PBEsol gives the band of the Si-O stretch of O bonded to Hf and Si (mixed with the symmetric Hf-O stretch of O bonded to Hf and Si; motion of the slab's own bonds; the higher in wavenumber of 2 such; one mode per cell) at the reacting site before the step (O)2HfCl2* + H2O → (O)2HfCl(OH)* + HCl (earlier: HfCl4 binds at O-H and loses Cl as HCl, then the grafted group loses Cl as HCl to another O-H) on a-SiO2 terminated by OH at an areal density of 4.1 nm⁻² (simulation cell of 1.5 nm²) (remark: not checked against measurements; one small patch, and a learned potential made the glass) a surface-normal component of the infrared intensity per cell of 380 km/mol.